Computed values

With DFT-r2SCAN, we obtain for AgMg<sub>2</sub>Ca<sub>8</sub> (space group C2/m) a d<sub>NN</sub>(Ca–Ag) of 3.02 Å and a d<sub>NN</sub>(Ca–Mg) of 3.34 Å.
Calculations on Y3ZnAl2 (space group P4/mmm) with DFT-r2SCAN yield a resistivity × MFP, worst axis of 32.4 ×10⁻¹⁶ Ω m².
Calculations on IrPCl2 (space group P3m1) with r²SCAN+rVV10 yield an in-plane (ab) electron effective mass of 0.67 m_0 and an electron effective mass along the c axis of 0.91 m_0.
With r²SCAN+rVV10, we obtain for C<sub>3</sub>H<sub>7</sub>N<sub>3</sub>O<sub>4</sub>S (space group P2<sub>1</sub>/c) an electron occupation of the 2p subshell per nitrogen atom of 3.7, a band center ε_2p − E<sub>VBM</sub> of occupied N states of -5.56 eV, an electron occupation of the 3p subshell per sulfur atom of 1.3 and a band center ε_3p − E<sub>VBM</sub> of occupied S states of -6.74 eV.
With r²SCAN shifted to the HSE06 gap + spin-orbit coupling, we obtain for Sr3Bi2Te2S4 (space group R-3m) a refractive index extrapolated to infinite wavelength of 3.27, a high-frequency relative permittivity of 10.7, an index of refraction at 589 nm of 3.54, a birefringence in the long-wavelength limit of 0.418, a birefringence (λ = 589 nm) of 0.011 and an optical absorption edge at 1 μm⁻¹ (direct transitions only) of 0.70 eV.
With DFT-r2SCAN, we obtain for Pd<sub>5</sub>ScSi (space group P4/mmm) a ⟨V<sub>Bader</sub>⟩(Sc) of 9.9 Å^3, a ⟨V<sub>Bader</sub>⟩(Pd) of 17.7 Å^3 and a ⟨V<sub>Bader</sub>⟩(Si) of 10.0 Å^3.
With DFT-r2SCAN, we obtain for VLi<sub>4</sub>Te<sub>3</sub>O<sub>12</sub> (space group P2) an E<sub>form</sub> of -1.69 eV/atom.
Calculations on PtNi<sub>4</sub>La (space group Cmmm) with DFT-r2SCAN yield a saturation magnetization of 0.23 T and a Fermi-level spin polarization of -54 %.
Calculations on KHIBr (space group Pm) with r²SCAN+rVV10 yield a V<sub>zz</sub> at the K nucleus of 1.10 ×10²¹ V/m², a η of the EFG at K of 0.62, a size of the K NMR quadrupolar coupling C<sub>Q</sub> of 1.60 MHz, a highest K NQR frequency of 0.852 MHz, a V<sub>zz</sub> at the H nucleus of 1.07 ×10²¹ V/m² and a η of the EFG at H of 0.01.
With DFT-r2SCAN, we obtain for Cu3Ag (space group C2/m) a copper 3d density of states at the Fermi energy per eV per copper atom of 0.094 and a silver 4d density of states at the Fermi energy per eV per silver atom of 0.052.
With r²SCAN+U, we obtain for Fe2Al4Si5O18 (space group Cccm) an average net Bader charge per Fe atom of 1.53 e, an average net Bader charge per Al atom of 2.59 e, an average net Bader charge per Si atom of 3.35 e and an average net Bader charge per O atom of -1.67 e.
With DFT-r2SCAN, we obtain for Ru<sub>2</sub>SrGeN (space group Cmcm) an unscreened Drude ħω_p of 3.47 eV, a smallest principal value of unscreened ħω_p of 3.37 eV, a lowest plasmon energy of 15.45 eV, a solar absorptance α<sub>s</sub> (opaque) of 45 %, a light transmittance τ<sub>v</sub> of a 10 nm layer of 21 % and an energy width ΔE of the hyperbolic window of 0.00 eV.